Computed values

Q: What does HISS give for the O interstitial near the SiO₂/4H-SiC(112̄0) interface (on the a-SiO₂ side, 0.0 Å from interface 1, bonds to Si: 3 at charge +2, 2 at charge -2) (remark: one site in one model; one charge is only metastable; the defect moves or rebonds away from this site; the same calculation in HSE06 missed its lab check)?
A: The thermodynamic transition level ε(0/-1) relative to the 4H-SiC valence band maximum is 3.96 eV.

Q: What does TASK give for the H interstitial near the Al₂O₃/4H-SiC(0001) interface (4.6 Å into a-Al₂O₃ from interface 2 (C-face 4H-SiC(0001̄)/Al₂O₃), coordinated by 1 O in charge state +1, by 1 O in charge state -1) (remark: one site in one model; includes a wider rearrangement of the stack; involves a charge that breaks a bond of the interface's own; the H stays a proton, with its electrons on the stack's own atoms; not converged with the cell's size; its depth differs with its charge; the same calculation in HSE06 missed its lab check)?
A: The thermodynamic transition level ε(+1/-1) relative to the 4H-SiC valence band maximum is 0.03 eV.